First-principles data

Experiment gives In (I4/mmm) a work function of 4.1 eV (approximate). Within PBEsol, a (001) slab of body-centered tetragonal In (film thickness 6.8 Å) is found to have a work function of 4.17 eV.

Within LDA, a 2D form of Ta3MoS8 is found to have a work function of 6.19 eV.

A (110) slab of Ni2CuZn (space group Fm-3m) (film thickness 8.0 Å) was studied in LDA, where its work function equals 5.08 eV.

Within AM05, a (100) slab of α-WP2 (film thickness 11.1 Å) is found to have a work function of 4.60 eV.

Within PW91, the (11-20) surface of InGaNSb (space group R3m) (5.8 Å film) (remark: doubtful) is found to have a work function of 4.58 eV.

Within PBE, a (010) slab of ordered Hf0.5Ti0.5Si (space group Pmc21) (film thickness 15.4 Å) is found to have a work function of 3.93 eV.

A (11-20) slab of MoSiC2 (space group P3m1) (film thickness 9.4 Å) was studied in vdW-DF, where its work function equals 4.54 eV.

Within optB88-vdW, a 2D form of HfSnS2Se2 (space group Pm) (2-layer stack) (remark: doubtful) is found to have a work function of 6.04 eV.

Within PBE, the (100) surface of WMoC (space group I-4m2) (6.5 Å film) is found to have a work function of 4.36 eV.

Within PBE, a (001) slab of Au2Ni3Sn2 (space group C2/m) (film thickness 5.0 Å) is found to have a work function of 4.34 eV.

Within PBE, a (100) slab of Hf4PdCd (space group C2/m) (film thickness 5.9 Å) is found to have a work function of 3.83 eV.

A (100) slab of WMoGe2Si2 (space group C2/m) (film thickness 4.0 Å) was studied in optB86b-vdW, where its work function equals 4.58 eV.

A (010) slab of ordered PdGe0.5Si0.5 (space group P21/m) (film thickness 3.5 Å) was studied in r2SCAN, where its work function equals 4.71 eV.

A (110) slab of ordered NiGa0.5Al0.5 (space group Fm-3m) (film thickness 6.1 Å) was studied in r2SCAN, where its work function equals 4.82 eV.

The (110) surface of NbW4 (space group I4/mmm) (6.7 Å film) was studied in r2SCAN, where its work function equals 4.79 eV.

A (010) slab of TaW2Mo3 (space group Cmm2) (film thickness 6.7 Å) was studied in vdW-DF-cx, where its work function equals 4.57 eV.

Within PBE, a (010) slab of MnP-type PdGe (film thickness 3.6 Å) is found to have a work function of 4.47 eV.

Within r²SCAN+rVV10, a (100) slab of NiIrSi2 (space group Pmn21) (film thickness 6.9 Å) is found to have a work function of 5.01 eV.

Within PBE, a (110) slab of L21 Co2CrSi (film thickness 8.0 Å) is found to have a work function of 4.73 eV.

A (110) slab of LiCrRu2 (space group Fm-3m) (film thickness 10.3 Å) was studied in PBE (remark: doubtful), where its work function equals 3.83 eV.

Within PBEsol, a sheet of MoReSe4 (space group Cm) (2 layers) is found to have a work function of 4.19 eV.

A (100) slab of K5Ca2Bi3 (space group I4/mmm) (film thickness 8.5 Å) was studied in PBE, where its work function equals 2.52 eV.

Within optB88-vdW, a (111) slab of diamond cubic Sn (slab thickness 7.6 Å, H-passivated) is found to have a work function of 4.83 eV.

Within PBE, the (11-20) surface of RuNiAl6 (space group P-6m2) (8.4 Å film) is found to have a work function of 4.62 eV.